Relaxed structures from a DFT study of these cases:
- a C vacancy with added H near the interface of nitrided SiO2 on the polar faces of 4H-SiC
- a C vacancy near the interface of nitrided SiO2 on the polar faces of 4H-SiC

They can include metastable forms and reference structures, such as a clean host or a free molecule. Learned potentials proposed many of the starting structures, and made any amorphous part.

A periodic cell (C82H4N13O62Si122, charge -1), relaxed in HSE06:
283
Lattice="11.0972 0 0 -0.4268 11.089 0 -0.4669 -0.38 26.8402" pbc="T T T"
C 7.986 0.704 0.551
C 2.028 2.066 0.723
C 3.285 7.296 0.699
C 0.201 7.949 0.688
C 10.127 2.943 0.813
C 6.333 6.523 0.763
N 5.005 1.383 0.935
C 1.212 5.065 0.873
N 8.37 8.788 0.898
N 5.403 9.569 0.879
N 2.447 10.253 0.95
N 10.54 10.973 0.907
N 7.093 3.615 0.984
N 4.194 4.29 0.983
N 9.243 5.828 1.02
Si 9.726 1.136 1.321
Si 5.024 7.858 1.302
Si 1.988 8.554 1.341
Si 10.04 9.29 1.309
Si 7.101 10.008 1.269
Si 1.574 0.327 1.369
Si 6.68 1.909 1.363
Si 3.76 2.595 1.377
Si 0.764 3.339 1.437
Si 8.771 4.141 1.45
Si 2.945 5.52 1.437
Si 8.042 7.08 1.421
Si 4.137 10.762 1.375
Si 5.84 4.783 1.453
Si -0.166 6.253 1.479
C 1.574 0.384 3.249
C 9.678 1.136 3.216
C 6.71 1.863 3.245
C 4.99 7.777 3.207
C 1.987 8.498 3.229
C 10.119 9.241 3.212
C 7.127 10.032 3.189
C 3.712 2.599 3.262
C 0.745 3.341 3.296
C 8.828 4.092 3.31
C 5.853 4.834 3.313
C 2.882 5.567 3.297
C -0.127 6.29 3.321
C 7.974 7.061 3.29
C 4.141 10.738 3.252
Si 6.28 0.147 3.877
Si 3.285 0.877 3.888
Si 0.293 1.612 3.882
Si 8.405 2.356 3.9
Si 5.426 3.095 3.909
Si 2.452 3.834 3.922
Si 10.544 4.564 3.932
Si 7.553 5.333 3.937
Si 4.58 6.068 3.919
Si 1.585 6.783 3.904
Si 9.685 7.541 3.916
Si 6.694 8.303 3.874
Si 3.706 9.009 3.865
Si 0.714 9.741 3.869
Si 8.834 10.489 3.856
C 6.287 0.148 5.763
C 3.288 0.883 5.768
C 0.289 1.618 5.758
C 8.413 2.353 5.786
C 5.433 3.099 5.791
C 2.447 3.839 5.799
C 10.546 4.569 5.804
C 7.554 5.328 5.812
C 4.576 6.07 5.801
C 1.578 6.777 5.777
C 9.683 7.538 5.796
C 6.688 8.288 5.778
C 3.705 9.009 5.76
C 0.717 9.738 5.753
C 8.832 10.481 5.757
Si 1.568 0.384 6.357
Si 9.69 1.11 6.401
Si 6.71 1.866 6.421
Si 3.728 2.605 6.415
Si 0.736 3.335 6.414
Si 8.833 4.085 6.415
Si 5.848 4.83 6.434
Si 2.871 5.568 6.425
Si -0.133 6.302 6.415
Si 7.973 7.055 6.431
Si 4.985 7.794 6.429
Si 1.992 8.496 6.379
Si 10.113 9.26 6.417
Si 7.123 10.004 6.417
Si 4.155 10.745 6.374
C 1.571 0.382 8.212
C 1.98 8.485 8.243
C 4.161 10.756 8.245
C 9.701 1.098 8.274
C 6.714 1.869 8.305
C 3.738 2.613 8.286
C 0.743 3.329 8.288
C 8.83 4.088 8.281
C 5.843 4.832 8.318
C 2.87 5.576 8.302
C -0.139 6.304 8.285
C 7.972 7.052 8.318
C 4.974 7.797 8.318
C 10.113 9.259 8.303
C 7.113 10.003 8.309
Si 2.434 10.23 8.714
Si -0.092 -0.115 8.95
Si 7.996 0.635 8.943
Si 5.005 1.384 8.945
Si 2.051 2.062 8.9
Si 10.101 2.832 8.869
Si 7.132 3.601 8.943
Si 1.158 5.089 8.898
Si 9.261 5.806 8.939
Si 8.401 8.783 8.95
Si 4.135 4.339 8.959
Si 6.256 6.565 8.955
Si 3.259 7.308 8.969
Si 0.28 8.018 8.956
Si 5.388 9.523 8.961
H 2.41 10.108 10.174
C 2.083 1.986 10.745
C 10.103 2.822 10.713
C -0.008 -0.132 10.839
C 8.02 0.641 10.835
C 5.051 1.446 10.833
C 7.149 3.624 10.832
C 1.158 5.082 10.754
C 9.25 5.794 10.834
C 6.239 6.584 10.846
C 8.373 8.798 10.839
C 4.13 4.368 10.864
C 3.203 7.365 10.879
C 0.21 7.966 10.859
C 5.3 9.563 10.865
Si 0.77 3.271 11.135
Si 9.784 1.113 11.429
Si 6.737 1.896 11.445
Si 8.877 4.057 11.431
Si 7.971 7.058 11.435
Si 3.704 2.611 11.459
Si 5.856 4.844 11.475
Si 2.816 5.589 11.493
Si -0.138 6.247 11.489
Si 4.925 7.809 11.496
Si 10.11 9.282 11.472
Si 7.066 10.03 11.458
Si 1.883 0.132 11.612
Si 1.821 8.592 11.608
Si 4.017 10.905 11.569
C 0.758 3.298 12.86
C 9.756 1.154 13.328
C 6.707 1.884 13.32
C 8.916 4.04 13.347
C 7.998 7.055 13.301
C 7.114 10.011 13.346
C 3.703 2.6 13.383
C 5.908 4.835 13.388
C 2.824 5.495 13.432
C -0.131 6.227 13.448
C 4.957 7.729 13.42
C 10.122 9.298 13.397
C 1.949 8.432 13.484
C 4.166 10.717 13.459
C 1.625 0.383 13.595
Si 0.394 1.808 13.887
Si 8.437 2.347 13.914
Si 2.225 3.722 13.878
Si -0.358 4.355 13.881
Si 7.671 5.322 13.911
Si 8.819 10.544 13.938
Si 6.277 0.162 13.976
Si 5.437 3.127 13.986
Si 4.551 5.964 14.045
Si 9.682 7.567 13.957
Si 6.695 8.264 13.962
Si 3.676 8.978 13.974
Si 3.353 0.885 14.075
Si 1.56 6.697 14.12
Si 0.723 9.723 14.126
C 0.743 3.291 15.172
H 6.713 8.257 15.443
O 7.955 5.434 15.531
O 8.443 2.194 15.558
O 3.489 8.905 15.604
O 8.576 10.734 15.579
N 6.348 0.437 15.72
O 3.674 1.013 15.698
O 4.555 5.683 15.692
N 9.514 7.744 15.679
N 5.411 3.123 15.755
N 1.616 6.739 15.905
N 0.727 9.39 15.877
Si 7.971 0.768 16.191
Si 5.109 1.493 16.313
H 0.723 3.273 16.26
Si 2.121 8.387 16.305
Si 8.99 6.289 16.427
Si 5.015 4.503 16.723
O 10.344 5.403 16.731
Si -0.625 8.732 16.728
Si 0.592 6.217 17.207
O 6.109 5.179 17.727
O 8.225 6.746 17.749
O 7.981 0.883 17.776
O 3.919 3.932 17.826
O 0 7.635 17.766
O 2.57 8.369 17.841
O 4.975 1.555 17.936
O 9.755 9.652 17.858
Si 6.878 6.347 18.521
O 1.143 5.624 18.641
Si 4.011 2.595 18.746
O 5.976 7.682 18.691
O 0.293 0.63 18.813
O 2.541 1.956 18.937
Si 10.015 10.462 19.22
Si 7.643 0.389 19.26
O 6.051 10.343 19.301
Si 2.471 8.83 19.36
O 2.074 10.396 19.38
Si 1.735 0.721 19.547
Si 5.546 8.848 19.725
O 9.016 -0.233 19.802
O 7.434 5.818 19.939
Si 0.675 6.37 20.038
O 3.959 8.778 19.98
O 7.406 1.725 20.136
O 10.135 6.217 20.146
O 1.441 7.82 20.118
O 4.594 2.82 20.231
O -0.375 9.819 20.572
Si 8.796 5.514 20.754
O 8.915 3.886 20.854
O 1.426 0.873 21.146
O 6.227 8.473 21.135
Si 7.907 2.704 21.331
O 1.176 5.649 21.408
Si 5.115 2.623 21.74
Si 0.214 10.699 21.821
O 6.538 3.383 21.89
O 5.425 1.084 22.163
O 8.559 6.106 22.23
O 7.623 10.415 22.171
O 8.632 1.839 22.497
Si 6.615 9.21 22.497
O 10.535 0.085 22.765
O 3.988 3.13 22.764
O 1.262 9.94 22.798
Si 8.977 0.34 23.003
Si 1.281 5.779 23.006
O 5.329 9.823 23.249
O 7.331 8.15 23.436
Si 5.289 0.244 23.538
O 1.832 4.374 23.55
Si 7.724 6.6 23.495
O 2.325 6.922 23.457
O 6.392 5.701 23.686
O -0.104 6.116 23.754
O 3.733 0.22 23.887
Si 3.183 3.669 24.043
Si 2.034 10.372 24.16
O 8.631 0.024 24.57
O 4.575 7.323 24.67
O 6.152 0.869 24.777
O 4.191 4.691 24.786
Si 5.284 5.873 24.837
O 8.632 6.541 24.809
Si 2.982 7.531 24.791
O 2.553 9.062 24.922
O 1.51 0.149 25.127
O 2.647 2.543 25.072
Si 10.116 6.053 25.111
O -0.05 2.178 25.225
O 8.276 2.367 25.36
Si 7.609 0.867 25.52
O 9.968 4.474 25.481
Si 1.425 1.665 25.692
Si 9.734 2.916 25.84
O 2.543 6.723 26.133
O -0.303 7.145 26.135
O 6.098 5.892 26.221
H 0.785 4.692 26.624

A periodic cell (C82H4N13O62Si122, charge -2, net moment 1 μB), relaxed in HSE06:
283
Lattice="11.0972 0 0 -0.4268 11.089 0 -0.4669 -0.38 26.8402" pbc="T T T"
C 7.975 0.712 0.544
C 2.016 2.074 0.718
C 3.275 7.304 0.698
C 0.191 7.96 0.684
C 10.115 2.952 0.805
C 6.32 6.534 0.761
N 4.992 1.39 0.928
C 1.201 5.075 0.865
N 8.358 8.798 0.894
N 5.391 9.577 0.876
N 2.436 10.261 0.945
N 10.529 10.982 0.9
N 7.079 3.623 0.974
N 4.18 4.299 0.978
N 9.232 5.839 1.011
Si 9.714 1.144 1.318
Si 5.011 7.868 1.308
Si 1.978 8.563 1.343
Si 10.03 9.3 1.308
Si 7.088 10.017 1.272
Si 1.563 0.335 1.37
Si 6.666 1.916 1.359
Si 3.748 2.603 1.376
Si 0.752 3.349 1.431
Si 8.758 4.151 1.442
Si 5.827 4.792 1.45
Si 2.932 5.531 1.438
Si 8.03 7.09 1.419
Si 4.125 10.77 1.378
Si -0.176 6.265 1.476
C 1.562 0.394 3.244
C 9.663 1.146 3.206
C 6.695 1.869 3.239
C 4.977 7.788 3.209
C 1.977 8.509 3.228
C 10.108 9.252 3.207
C 7.113 10.042 3.188
C 3.699 2.607 3.257
C 0.731 3.353 3.284
C 8.813 4.103 3.297
C 5.84 4.845 3.305
C 2.869 5.58 3.294
C -0.137 6.303 3.314
C 7.961 7.071 3.283
C 4.128 10.746 3.251
Si 6.262 0.154 3.888
Si 3.274 0.885 3.893
Si 0.278 1.624 3.874
Si 8.389 2.367 3.893
Si 5.414 3.104 3.904
Si 2.44 3.845 3.916
Si 10.529 4.578 3.921
Si 7.54 5.343 3.932
Si 4.567 6.078 3.92
Si 1.574 6.798 3.913
Si 9.672 7.552 3.912
Si 6.682 8.313 3.877
Si 3.693 9.02 3.877
Si 0.704 9.751 3.875
Si 8.821 10.5 3.854
C 0.271 1.634 5.739
C 8.819 10.492 5.748
C 6.262 0.151 5.775
C 3.276 0.891 5.767
C 8.392 2.365 5.772
C 5.423 3.109 5.779
C 2.434 3.85 5.786
C 10.525 4.589 5.784
C 7.54 5.34 5.802
C 4.564 6.079 5.798
C 1.569 6.799 5.787
C 9.669 7.549 5.783
C 6.677 8.297 5.775
C 3.692 9.018 5.772
C 0.708 9.75 5.754
Si 1.551 0.4 6.361
Si 9.673 1.126 6.389
Si 6.692 1.871 6.424
Si 3.719 2.615 6.404
Si 0.712 3.356 6.388
Si 8.816 4.096 6.407
Si 5.837 4.837 6.431
Si 2.858 5.578 6.424
Si -0.148 6.318 6.411
Si 7.963 7.065 6.429
Si 4.974 7.803 6.436
Si 1.984 8.523 6.42
Si 10.103 9.267 6.412
Si 7.113 10.014 6.421
Si 4.125 10.748 6.417
C 1.536 0.417 8.191
C 9.672 1.119 8.248
C 0.711 3.368 8.244
C 6.692 1.872 8.302
C 3.732 2.622 8.263
C 8.812 4.098 8.268
C 5.835 4.836 8.31
C 2.862 5.58 8.295
C -0.155 6.319 8.275
C 7.964 7.058 8.31
C 4.971 7.798 8.32
C 1.978 8.515 8.292
C 10.106 9.26 8.282
C 7.11 10.007 8.306
C 4.123 10.748 8.294
Si 2.015 2.116 8.822
Si -0.133 -0.101 8.932
Si 7.984 0.642 8.944
Si 10.086 2.843 8.852
Si 7.119 3.599 8.938
Si 1.143 5.113 8.886
Si 9.25 5.811 8.934
Si 2.365 10.281 8.886
Si 4.982 1.376 8.955
Si 4.129 4.336 8.955
Si 6.255 6.564 8.954
Si 3.258 7.306 8.972
Si 0.275 8.029 8.963
Si 8.406 8.788 8.954
Si 5.392 9.523 8.972
C 2.075 2.247 10.642
C 10.097 2.836 10.694
C 1.146 5.144 10.744
C -0.127 -0.15 10.76
C 8.006 0.646 10.832
C 5.024 1.402 10.845
C 7.139 3.604 10.824
C 9.244 5.782 10.825
C 6.258 6.556 10.841
C 8.407 8.769 10.841
C 4.149 4.333 10.859
C 3.263 7.267 10.874
C 0.22 7.959 10.863
C 5.404 9.509 10.868
H 1.603 1.378 11.114
Si 0.727 3.387 11.133
Si 1.924 10.56 11.113
Si 9.793 1.106 11.415
Si 6.72 1.878 11.446
Si 8.865 4.047 11.423
Si 7.981 7.048 11.435
Si 3.708 2.598 11.477
Si 5.861 4.827 11.471
Si 2.837 5.537 11.491
Si -0.158 6.263 11.489
Si 4.966 7.774 11.499
Si 10.138 9.299 11.468
Si 7.127 10.01 11.459
Si 1.903 8.395 11.594
Si 4.143 10.787 11.56
C 0.754 3.283 12.855
C 9.76 1.152 13.313
C 6.704 1.872 13.321
C 8.912 4.032 13.336
C 8.005 7.042 13.302
C 3.691 2.581 13.398
C 5.908 4.818 13.382
C 2.828 5.479 13.425
C -0.135 6.22 13.44
C 4.972 7.713 13.418
C 10.137 9.292 13.4
C 7.134 10.004 13.351
C 1.955 8.412 13.481
C 4.168 10.702 13.465
C 1.595 0.394 13.899
Si 0.414 1.776 13.911
Si 8.446 2.334 13.9
Si 2.214 3.71 13.881
Si -0.358 4.344 13.876
Si 7.67 5.309 13.905
Si 8.847 10.543 13.933
Si 6.285 0.149 13.982
Si 5.431 3.11 13.982
Si 4.555 5.95 14.036
Si 9.691 7.566 13.954
Si 6.708 8.257 13.96
Si 3.68 8.959 13.969
Si 3.313 0.858 14.119
Si 1.557 6.674 14.116
Si 0.732 9.752 14.152
C 0.731 3.33 15.167
H 6.721 8.246 15.442
O 7.941 5.413 15.53
O 8.465 2.192 15.55
O 3.499 8.85 15.602
O 8.619 10.728 15.582
N 6.394 0.423 15.728
O 3.751 1.002 15.728
O 4.562 5.671 15.687
N 9.517 7.712 15.684
N 5.448 3.121 15.755
N 1.62 6.678 15.906
N 0.741 9.304 15.901
Si 8.015 0.761 16.182
Si 5.169 1.49 16.32
H 0.717 3.326 16.256
Si 2.132 8.326 16.302
Si 8.984 6.26 16.421
Si 5.021 4.491 16.713
O 10.325 5.362 16.745
Si -0.61 8.678 16.74
Si 0.588 6.162 17.2
O 6.097 5.168 17.74
O 8.224 6.721 17.749
O 8.024 0.882 17.772
O 3.919 3.914 17.812
O -0.003 7.573 17.785
O 2.598 8.287 17.841
O 9.766 9.601 17.873
O 5.043 1.567 17.952
Si 6.875 6.337 18.516
O 1.138 5.572 18.646
Si 4.029 2.578 18.728
O 5.978 7.678 18.684
O 0.291 0.607 18.811
O 2.57 1.908 18.909
Si 7.657 0.381 19.244
Si 10.018 10.434 19.217
Si 2.48 8.79 19.341
O 6.058 10.34 19.285
O 2.063 10.35 19.34
Si 1.747 0.685 19.516
Si 5.551 8.847 19.711
O 9.019 -0.254 19.803
O 7.424 5.818 19.945
Si 0.671 6.347 20.023
O 3.965 8.777 19.98
O 7.413 1.711 20.133
O 10.13 6.207 20.148
O 1.451 7.79 20.116
O 4.576 2.822 20.23
O -0.374 9.799 20.578
Si 8.789 5.509 20.749
O 8.908 3.88 20.848
O 1.456 0.844 21.123
O 6.236 8.478 21.123
Si 7.903 2.697 21.323
O 1.163 5.634 21.406
Si 5.106 2.62 21.731
Si 0.221 10.692 21.81
O 6.533 3.375 21.881
O 5.415 1.081 22.154
O 8.555 6.094 22.23
O 7.631 10.414 22.176
O 8.628 1.84 22.496
Si 6.618 9.21 22.488
O 10.543 0.102 22.75
O 3.986 3.129 22.765
O 1.257 9.936 22.803
Si 8.985 0.344 23
Si 1.271 5.777 23
O 5.328 9.822 23.237
O 7.325 8.145 23.427
Si 5.286 0.242 23.529
Si 7.718 6.595 23.491
O 2.31 6.925 23.453
O 1.827 4.376 23.55
O 6.386 5.698 23.685
O -0.113 6.116 23.751
O 3.732 0.216 23.887
Si 3.179 3.67 24.041
Si 2.03 10.374 24.161
O 8.641 0.03 24.569
O 4.564 7.324 24.647
O 6.155 0.866 24.764
O 4.185 4.692 24.783
Si 5.275 5.878 24.832
O 8.625 6.545 24.807
Si 2.972 7.532 24.786
O 2.546 9.063 24.923
O 1.504 0.154 25.122
O 2.641 2.543 25.067
Si 10.109 6.057 25.11
O -0.057 2.183 25.218
O 8.269 2.371 25.351
Si 7.608 0.868 25.515
O 9.959 4.478 25.473
Si 1.417 1.67 25.691
Si 9.726 2.92 25.836
O 2.542 6.726 26.13
O -0.31 7.154 26.128
O 6.084 5.91 26.216
H 0.779 4.705 26.617

A periodic cell (C82H4N13O62Si122, charge -3), relaxed in HSE06:
283
Lattice="11.0972 0 0 -0.4268 11.089 0 -0.4669 -0.38 26.8402" pbc="T T T"
C 7.974 0.711 0.542
C 2.014 2.073 0.719
C 3.274 7.303 0.701
C 0.19 7.958 0.686
C 10.114 2.951 0.805
C 6.319 6.534 0.762
N 4.99 1.388 0.925
C 1.199 5.074 0.866
N 8.358 8.797 0.893
N 5.39 9.574 0.875
N 2.435 10.259 0.943
N 10.528 10.98 0.898
N 7.078 3.623 0.97
N 4.178 4.298 0.977
N 9.232 5.839 1.008
Si 9.714 1.143 1.322
Si 5.01 7.867 1.314
Si 1.978 8.561 1.348
Si 10.029 9.299 1.313
Si 7.087 10.015 1.275
Si 1.562 0.333 1.375
Si 6.665 1.916 1.36
Si 3.747 2.602 1.381
Si 0.75 3.349 1.436
Si 8.757 4.151 1.446
Si 2.93 5.529 1.443
Si 8.03 7.09 1.423
Si 4.124 10.768 1.382
Si 5.826 4.791 1.452
Si -0.177 6.264 1.481
C 1.561 0.391 3.244
C 9.662 1.145 3.205
C 6.694 1.869 3.234
C 4.976 7.786 3.211
C 1.977 8.507 3.229
C 10.108 9.25 3.208
C 7.112 10.04 3.185
C 3.698 2.604 3.257
C 0.73 3.351 3.286
C 8.812 4.103 3.297
C 5.839 4.845 3.303
C 2.867 5.577 3.296
C -0.137 6.303 3.316
C 7.961 7.07 3.284
C 4.127 10.744 3.251
Si 6.263 0.154 3.888
Si 3.272 0.881 3.899
Si 0.278 1.621 3.881
Si 8.388 2.368 3.894
Si 5.413 3.103 3.906
Si 2.438 3.842 3.925
Si 10.528 4.577 3.929
Si 7.538 5.342 3.938
Si 4.565 6.075 3.927
Si 1.574 6.796 3.922
Si 9.672 7.55 3.919
Si 6.681 8.311 3.882
Si 3.692 9.018 3.883
Si 0.705 9.748 3.881
Si 8.82 10.498 3.857
C 0.27 1.628 5.74
C 8.818 10.491 5.745
C 6.265 0.152 5.769
C 3.275 0.884 5.767
C 8.389 2.369 5.767
C 5.421 3.108 5.773
C 2.431 3.844 5.789
C 10.525 4.588 5.787
C 7.537 5.34 5.804
C 4.561 6.075 5.801
C 1.571 6.796 5.792
C 9.669 7.547 5.788
C 6.676 8.295 5.775
C 3.694 9.015 5.772
C 0.708 9.745 5.755
Si 1.552 0.393 6.381
Si 9.667 1.13 6.386
Si 6.689 1.874 6.424
Si 3.719 2.607 6.41
Si 0.709 3.349 6.403
Si 8.815 4.098 6.414
Si 5.832 4.833 6.441
Si 2.855 5.568 6.439
Si -0.144 6.315 6.425
Si 7.962 7.064 6.435
Si 4.972 7.798 6.443
Si 1.987 8.521 6.434
Si 10.103 9.267 6.417
Si 7.112 10.013 6.423
Si 4.128 10.745 6.421
C 1.541 0.406 8.204
C 9.655 1.126 8.239
C 3.739 2.606 8.25
C 0.7 3.357 8.247
C 6.689 1.877 8.296
C 8.807 4.104 8.271
C 5.827 4.831 8.315
C 2.859 5.564 8.303
C -0.149 6.321 8.286
C 7.963 7.058 8.312
C 4.971 7.791 8.322
C 1.985 8.513 8.299
C 10.103 9.267 8.287
C 7.11 10.006 8.304
C 4.136 10.743 8.282
Si -0.145 -0.08 8.898
Si 7.965 0.647 8.938
Si 2.021 2.118 8.875
Si 10.083 2.848 8.859
Si 7.115 3.603 8.944
Si 1.143 5.09 8.911
Si 9.255 5.816 8.939
Si 2.391 10.275 8.923
Si 4.978 1.371 8.956
Si 4.117 4.31 8.976
Si 6.253 6.557 8.96
Si 3.258 7.29 8.986
Si 0.286 8.037 8.97
Si 8.406 8.787 8.954
Si 5.394 9.517 8.974
C 2.081 2.227 10.625
C 10.076 2.846 10.699
C 10.797 -0.101 10.755
C 7.943 0.655 10.826
C 5.024 1.399 10.842
C 7.143 3.615 10.829
C 1.133 5.121 10.762
C 9.255 5.804 10.828
C 6.27 6.555 10.844
C 8.426 8.779 10.842
C 4.161 4.31 10.874
C 3.275 7.226 10.877
C 0.257 7.995 10.865
C 5.447 9.486 10.866
H 0.639 0.323 11.146
Si 0.762 3.299 11.133
Si 2.081 10.627 11.137
Si 9.656 1.166 11.422
Si 6.687 1.897 11.447
Si 8.868 4.071 11.426
Si 7.986 7.055 11.435
Si 3.649 2.554 11.457
Si 5.856 4.826 11.473
Si 2.837 5.509 11.487
Si -0.134 6.28 11.486
Si 4.967 7.761 11.495
Si 10.142 9.291 11.486
Si 7.134 10.007 11.461
Si 1.971 8.449 11.567
Si 4.213 10.761 11.559
C 0.737 3.292 12.863
C 9.734 1.173 13.315
C 6.694 1.885 13.328
C 8.905 4.053 13.341
C 8.005 7.055 13.305
C 3.675 2.58 13.402
C 5.903 4.825 13.386
C 2.825 5.481 13.427
C -0.136 6.24 13.437
C 4.973 7.716 13.416
C 10.139 9.308 13.408
C 7.136 10.013 13.356
C 1.96 8.433 13.478
C 4.175 10.707 13.481
Si 0.402 1.799 13.934
Si 8.431 2.358 13.909
Si 2.202 3.715 13.881
Si -0.361 4.366 13.873
Si 7.66 5.321 13.905
Si 8.845 10.56 13.934
Si 6.284 0.158 13.988
C 1.56 0.424 14.003
Si 5.409 3.115 13.975
Si 4.548 5.956 14.032
Si 9.694 7.577 13.954
Si 6.704 8.265 13.958
Si 3.683 8.967 13.967
Si 3.295 0.865 14.128
Si 1.559 6.689 14.099
Si 0.739 9.774 14.156
C 0.714 3.37 15.178
H 6.72 8.256 15.442
O 7.926 5.43 15.535
O 8.459 2.217 15.562
O 3.512 8.837 15.607
O 8.628 10.747 15.587
N 6.405 0.434 15.738
O 3.762 1 15.741
O 4.562 5.684 15.691
N 9.518 7.719 15.688
N 5.444 3.13 15.756
N 1.616 6.673 15.904
N 0.749 9.295 15.911
Si 8.023 0.779 16.181
Si 5.176 1.498 16.319
H 0.7 3.376 16.267
Si 2.139 8.317 16.293
Si 8.976 6.272 16.42
Si 5.016 4.497 16.706
Si -0.599 8.675 16.742
O 10.307 5.369 16.763
Si 0.584 6.16 17.191
O 6.089 5.17 17.747
O 8.04 0.893 17.777
O 3.914 3.922 17.815
O 8.214 6.736 17.75
O -0.003 7.569 17.796
O 2.606 8.273 17.839
O 9.771 9.599 17.878
O 5.055 1.579 17.957
Si 6.867 6.343 18.511
O 1.134 5.568 18.644
Si 4.03 2.584 18.721
O 5.966 7.681 18.687
O 0.282 0.617 18.821
O 2.573 1.907 18.907
Si 7.659 0.384 19.238
Si 10.014 10.435 19.216
Si 2.477 8.788 19.33
O 2.05 10.347 19.325
O 6.057 10.346 19.28
Si 1.747 0.686 19.507
Si 5.544 8.855 19.706
O 9.015 -0.258 19.806
O 7.416 5.827 19.945
Si 0.666 6.352 20.011
O 3.958 8.792 19.982
O 7.41 1.709 20.136
O 10.124 6.213 20.148
O 1.452 7.792 20.117
O 4.569 2.828 20.23
O -0.377 9.802 20.58
Si 8.783 5.514 20.742
O 8.902 3.884 20.844
O 1.465 0.842 21.119
O 6.232 8.488 21.119
Si 7.9 2.699 21.32
O 1.155 5.639 21.402
Si 5.101 2.621 21.727
Si 0.223 10.696 21.806
O 6.529 3.375 21.881
O 5.41 1.082 22.152
O 8.55 6.093 22.229
O 7.633 10.416 22.18
O 8.627 1.846 22.495
Si 6.617 9.214 22.484
O 10.546 0.112 22.746
O 3.984 3.129 22.766
O 1.255 9.939 22.804
Si 8.987 0.35 23
Si 1.264 5.781 22.995
O 5.329 9.825 23.236
O 7.322 8.145 23.422
Si 5.287 0.244 23.529
O 1.825 4.38 23.543
Si 7.716 6.595 23.489
O 2.302 6.929 23.452
O 6.383 5.699 23.684
O -0.117 6.116 23.751
O 3.733 0.217 23.889
Si 3.174 3.672 24.039
Si 2.029 10.376 24.161
O 8.644 0.034 24.568
O 4.559 7.325 24.635
O 6.159 0.869 24.759
O 4.182 4.694 24.779
Si 5.271 5.881 24.831
O 8.623 6.546 24.804
Si 2.967 7.532 24.785
O 2.544 9.064 24.92
O 1.503 0.158 25.119
O 2.635 2.546 25.063
Si 10.107 6.057 25.112
O -0.058 2.184 25.217
O 8.269 2.372 25.348
Si 7.61 0.869 25.519
O 9.955 4.478 25.469
Si 1.414 1.672 25.696
Si 9.725 2.921 25.84
O 2.545 6.727 26.129
O -0.311 7.155 26.127
O 6.079 5.918 26.214
H 0.778 4.704 26.618
